We ran r2SCAN-L on rhombohedral Ta5Ti2 (space group R-3m, rhombohedral) (under uniaxial strain of +2% in the [11-20] direction) and found that its DOS near EF (about ±0.2 eV) is 1.685 states/eV per atom.